Calculated properties

Crystal	System	Theory	Remark	Reaction barrier [eV]
non-crystalline SiO2 with 4.1 surface OH groups per square nanometer	reaction C6H15OSi* + H* → C6H16OSi at a full inhibitor layer of (tert-butyl)(dimethylamino)dimethylsilane (bound by SiMe2(tBu)(NMe2) + H* → SiC6H15* + C2H7N; 2.1 per nm²), 1.45 nm² cell	ωB97M-V//r2SCAN+rVV10	r2SCAN+rVV10 missed its lab check on layers' densities and losses; one patch of a glass that a learned potential made; the products lie above the transition state; the slab has a lower form	1.37